Simulation summary

Formula, Symmetry, Functional, Volume [Å³/atom]
Fr2NiF4, I4/mmm, r²SCAN+U, 19.6